{"formula": "wurtzite AlN", "sg": "P63mc", "case": "B on Al's site next to Si on Al's site, charge 0, spin 1/2, about C1 symmetry, nucleus: Al with 4 N at 1.88 to 1.95 Å, 3.21 Å from the atom with the most spin", "xc": "HSE06", "remark": "the isotropic part lacks core polarization", "aluminum-27 A-tensor principal value closest to zero [MHz]": 85.0, "intermediate-magnitude principal value of the ²⁷Al hyperfine tensor [MHz]": 85.1, "largest-magnitude principal value of the ²⁷Al hyperfine tensor [MHz]": 94.5}
{"formula": "(-111)-oriented monoclinic HfO2 after surface hydroxylation (2.3 × 10¹⁴ terminal and 2.3 × 10¹⁴ bridging OH groups/cm²)", "case": "C atom (in C6H14O2Ti; bonded to 3 H and C; 3.6 Å above the adsorbate-free surface's top heavy atom; one of 2 alike) of the adsorbed product of the step O-H* + O-Ti(OiPr)3* → (O)2Ti(OiPr)2* + iPrOH (earlier: Ti(OiPr)4 binds at O-H and loses OiPr as iPrOH), coverage = 0.76/nm2", "xc": "HSE06 ΔSCF on r2SCAN+rVV10 geometries", "remark": "not checked against measurements; the product may have lower forms", "core-level C 1s binding-energy shift (relative to C bonded to 3 H and C in gaseous Ti(OiPr)4) [eV]": -0.15}